| Compound | Symmetry | Theory | Absorption of a small sphere in water (400 to 700 nm) [μm²/μm³] | Absorption of a small sphere in water (700 to 1350 nm) [μm²/μm³] |
|---|---|---|---|---|
| monoclinic intermetallic Sr₃Ni₂In₃ | C2/m | r2SCAN | 28 | 6.6 |
| orthorhombic intermetallic SrIrZn | Imma | r2SCAN | 20 | 5.8 |
| ScCu5Ga2 | P4/mmm | r2SCAN | 17 | 4.7 |
| Li6AuCd5 | Immm | r2SCAN | 11 | 2.3 |
| orthorhombic intermetallic Nb₃CrRu₂ | Cmmm | r2SCAN | 8.4 | 3.2 |
| tetragonal Sc₃RhO (scandium rhodium oxide) | I4/mcm | r2SCAN | 15 | 9.3 |
| cubic intermetallic YCu₄In | F-43m | r2SCAN | 13 | 1.5 |
| hexagonal Ca₃Ge₅ (calcium germanide) | P-62m | r2SCAN | 11 | 7.7 |
| trigonal intermetallic La₂Au₆Zn | P-3m1 | r2SCAN | 28 | 5.1 |
| orthorhombic CaLa₂PdIn₃Ge₂ | Amm2 | r2SCAN | 14 | 3.9 |
| orthorhombic intermetallic Li₂Tl | Cmcm | r2SCAN | 20 | 6.6 |
| Sr2Zn3Ga5 | P-4m2 | r2SCAN | 13 | 6.3 |
| orthorhombic intermetallic CaMg₇Ag₅ | Imm2 | r2SCAN | 23 | 1.6 |
| tetragonal intermetallic MgRh₂Ga₂ | P4/mbm | r2SCAN | 17 | 7.3 |
| tetragonal intermetallic Zr₅Mn₄Ni | P4/mmm | r2SCAN | 16 | 4.2 |
| tetragonal intermetallic Ni₈Au | I4/mmm | r2SCAN | 16 | 3.3 |
| monoclinic La₄PdSe₂S | P2/m | r2SCAN+rVV10 | 21 | 13 |
| tetragonal intermetallic Y₂Pd₄ZnAl₃ | P-4m2 | r2SCAN | 37 | 3.7 |
| orthorhombic Eu₂AgSi₃ (europium silver silicide) | Fddd | r2SCAN | 12 | 6.6 |
| orthorhombic intermetallic CrRh | Pmma | r2SCAN | 10 | 2.9 |
| TaFeCoAl | F-43m | r2SCAN | 7.8 | 4.7 |
| tetragonal intermetallic Pd₂CuIn₃ | P4/mmm | r2SCAN | 22 | 3.9 |
| monoclinic AgAuTe₂ (silver gold telluride) | C2/m | r2SCAN+rVV10 | 26 | 3.0 |
| monoclinic intermetallic Cu₃AgIn | C2/m | r2SCAN | 19 | 2.5 |